Calculated properties

Compound & Space group & System & Method & Remark & Result \\
\hline
corundum (Al2O3) & - & scandium-on-aluminum substitution, q = -1, spin S = 1/2 & hybrid DFT (HSE06) & - & interatomic distance r(Sc–O) to the 4th closest O atom 2.17 Å; Sc–O stretching force constant for the 4th nearest O atom 5.2 eV/Å²; interatomic distance r(Sc–O) to the 5th closest O atom 2.18 Å; Sc–O stretching force constant for the 5th nearest O atom 5.9 eV/Å²; interatomic distance r(Sc–O) to the 6th closest O atom 2.20 Å; Sc–O stretching force constant for the 6th nearest O atom 5.3 eV/Å² \\
amorphous In-Ga oxide (In:Ga = 2:1) & - & O atom (bonded to 3 In at 2.03 to 2.11 Å), defect-free, quenched sample 4 & DFT (r2SCAN) & such values missed their lab check; a learned potential made the glass & ¹⁷O QCC (C_Q) 4.48 MHz; quadrupole asymmetry parameter η 0.28 \\
monoclinic HfO2 & - & defect pair of a titanium-on-hafnium substitution and a nitrogen-on-oxygen substitution, charge +2, spin 1/2, on the O site with 3 Hf at a mean 2.08 Å, about C1 symmetry, nucleus: Ti with 6 O at 1.92 to 2.26 Å and 1 N at 2.01 Å, part of the defect, 2.01 Å from the atom with the most spin & DD-PBE0 on HSE06 geometries & - & Voronoi atomic spin population ρ -0.035 electrons \\
ZB InP & - & germanium-on-phosphorus substitution, charge 0, spin 1/2, about C1 symmetry, nucleus: P with 4 In at 2.56 to 2.59 Å, 4.11 Å from the atom with the most spin & r2SCAN on HSE06 geometries & sensitive to the k-mesh; the isotropic part lacks core polarization & ³¹P isotropic hyperfine interaction a_iso 49.2 MHz; b(³¹P) (A∥ = a + 2b) 25.0 MHz \\
a shorted capacitor of tetragonal (P4mm) PbTiO3 (001) between Ru-ended RuAl(001) electrodes & - & 16 cation planes thick, ending in TiO2 below and PbO above, CsCl-type RuAl strained to fit the film, abrupt single-domain model, polarized toward the top interface, at the interface that the polarization points away from & r2SCAN+rVV10 & not checked against measurements; the electrode is strained by up to 8.0% & d_int (last cation plane of the film to first plane of the electrode) 2.36 Å; buckling of the first electrode layer 0.00 Å; Bader charge per unit area of the electrode half nearer the interface 3.17 e/nm²; Bader atomic charge averaged over the film's outermost O atoms -1.14 e; maximum O–cation rumpling at the film's termination (positive for O outward) 0.34 Å \\
the aqueous cleavage of the Hf-O bond of Hf(OH)3-OZr(OH)3 (a cluster model of doped or mixed HfO2) by F⁻ & - & 3 further explicit waters, etchant at 1 mol/L, a path on which the metal first binds the new group & PBE0-D3(BJ)/SMD//B3LYP-D4 & this method missed its lab check; the change with temperature is unreliable; the metal has fewer neighbors than in many solids, so may react far more easily than its film; the metal may hold too few waters; ωB97M-V's barriers on metals are below measured ones; forms with a further bridge, which can be much lower, were left out & common logarithm of the transition-state theory (TST) rate per bond per second in 1 molar etchant at 80 °C 5.2 \\
Au adatom on freestanding monolayer 2H-WSe2 under 2% biaxial tensile strain & - & - & hybrid DFT (HSE06) & such sites, shapes and spins missed their lab check & out-of-plane height of Au above the monolayer's outer atomic plane in the 0 charge state 2.38 Å; net atomic charge of Au from Bader analysis, charge state 0 -0.12 e; total spin magnetisation (q = -1) 0.0 Bohr magnetons; minimum Au–Se distance for defect charge -1 2.96 Å; out-of-plane height of Au above the monolayer's outer atomic plane in the -1 charge state 2.29 Å; net atomic charge of Au from Bader analysis, charge state -1 -0.43 e \\
transfer of a CH3CH(CH2)CH3 ligand from adsorbed Al(CH3CH(CH2)CH3)2(Cp) to the Al-terminated NiAl(100) surface, leaving Al(CH3CH(CH2)CH3)(Cp)* & - & - & harmonic transition-state theory on optB88-vdW//rev-vdW-DF2 & the same calculation in rev-vdW-DF2 missed its lab check on barriers & log10 γ at 300 °C, γ = reaction probability per gas-surface collision 0.0 \\
Ti-Al compound TiAl & P4/mmm & freestanding 0.56-nm-diameter nanowire oriented along the [100] direction, Al3Ti3 repeat unit of 6 atoms, indices of the 4-atom cell & RPBE on rescaled r2SCAN geometries & not checked against measurements & energy per atom relative to the bulk crystal at 0 K 1.472 eV atom⁻¹; (E − E_bulk)/A at 0 K (A the nominal surface area) 1.99 J/m² \\
periclase (MgO) & - & defect pair of a nitrogen-on-oxygen substitution and a lithium-on-magnesium substitution, charge: -1 e, electron spin: 1/2, point group: ~C4v & DD-PBE0 on HSE06 geometries & - & N↑ − N↓ summed over all Li atoms 0.04 electrons; N↑ − N↓ summed over all Mg atoms 0.04 electrons; N↑ − N↓ summed over all N atoms 0.81 electrons; N↑ − N↓ summed over all O atoms 0.11 electrons \\
bare Cu(100) & - & Mo atom (bonded to 2 O and 2 Cl, and to Cu of the surface) of intact adsorbed MoO2Cl2, coverage 0.99 per nm² & RPBE ΔSCF on r2SCAN+rVV10 geometries & not checked against measurements; at best metastable, as a reacted form is lower; less sure for a transition metal in a compound & Mo 3d5/2 CLS (reference: Mo bonded to 2 O and 2 Cl in MoO2Cl2 gas, adsorbate-free surface WF added) -5.27 eV \\
the reaction SiCl4* → SiCl3* + Cl* on Si-terminated TaSi2(10-12) precovered with 6.5 I per nm² & - & 1.53 nm² cell & harmonic transition-state theory on r2SCAN+rVV10//rev-vdW-DF2 & the same calculation in rev-vdW-DF2 missed its lab check on clean surfaces' barriers; the surface itself rearranges; an adsorbed state may be short-lived; the barrier may be too high, as the path starts above the reactants' lowest state; the layer rearranges into a higher form than its reference, and a lower one may exist; the search may have missed a lower arrangement of the layer; DFT didn't follow the whole path; may be too fast, as any rise to the separated fragments isn't counted & log10(k1/s⁻¹), forward step, T = 200 °C -22.9; log10(k1/s⁻¹), forward step, T = 300 °C -16.8; log10(k1/s⁻¹), forward step, T = 400 °C -12.5 \\